DFT results

* BeGeSb2 (space group No. 122): r2SCAN+rVV10 rms displacement along one axis at 298 K (Be) 0.103 Å, rms displacement along one axis at 298 K (Ge) 0.093 Å, rms displacement along one axis at 298 K (Sb) 0.091 Å